Boltzmann transport at a constant relaxation time (r²SCAN's bands fitted to HSE06's, with spin-orbit coupling) run on CaCu2O2 (I41/amd), temperature: 600, bands: hse06, doping: 21 finished: maximum p-type power factor at 600 K (τ = 10 fs) = 21.6 μW/(cm K²), p-type PF_max (best axis, 600 K, τ = 10 fs) = 28.2 μW/(cm K²), p-type power factor anisotropy at 600 K (best-axis peak over worst-axis value at the same doping) = 3.3
Boltzmann transport at a constant relaxation time (r²SCAN's bands fitted to HSE06's, with spin-orbit coupling) run on ZnGaAlGeN4 (I-4), temperature: 600, bands: hse06, doping: 21 finished: maximum p-type power factor at 600 K (τ = 10 fs) = 82.2 μW/(cm K²), p-type PF_max (best axis, 600 K, τ = 10 fs) = 88.4 μW/(cm K²), p-type power factor anisotropy at 600 K (best-axis peak over worst-axis value at the same doping) = 1.3
Boltzmann transport at a constant relaxation time (r²SCAN's bands fitted to HSE06's, with spin-orbit coupling) run on kesterite Cu2ZnSiS4 (I-4), temperature: 600, bands: hse06, doping: 21 finished: maximum p-type power factor at 600 K (τ = 10 fs) = 55.6 μW/(cm K²), p-type PF_max (best axis, 600 K, τ = 10 fs) = 57.3 μW/(cm K²), p-type power factor anisotropy at 600 K (best-axis peak over worst-axis value at the same doping) = 1.1
Boltzmann transport at a constant relaxation time (r²SCAN's bands fitted to HSE06's, with spin-orbit coupling) run on TlNaO₂ (#166), temperature: 600, bands: hse06, doping: 21 finished: maximum p-type power factor at 600 K (τ = 10 fs) = 64.8 μW/(cm K²), p-type PF_max (best axis, 600 K, τ = 10 fs) = 90.9 μW/(cm K²), p-type power factor anisotropy at 600 K (best-axis peak over worst-axis value at the same doping) = 7.1
Boltzmann transport at a constant relaxation time (r²SCAN's bands fitted to HSE06's, with spin-orbit coupling) run on caesium telluride (#62), temperature: 600, bands: hse06, doping: 21 finished: maximum p-type power factor at 600 K (τ = 10 fs) = 7.9 μW/(cm K²), p-type PF_max (best axis, 600 K, τ = 10 fs) = 15.1 μW/(cm K²), p-type power factor anisotropy at 600 K (best-axis peak over worst-axis value at the same doping) = 3.5
Boltzmann transport at a constant relaxation time (r²SCAN's bands fitted to HSE06's, without spin-orbit coupling) run on pyrite-type osmium ditelluride, temperature: 600, bands: hse06, doping: 21 finished: maximum p-type power factor at 600 K (τ = 10 fs) = 55.6 μW/(cm K²), p-type PF_max (best axis, 600 K, τ = 10 fs) = 55.6 μW/(cm K²), p-type power factor anisotropy at 600 K (best-axis peak over worst-axis value at the same doping) = 1.0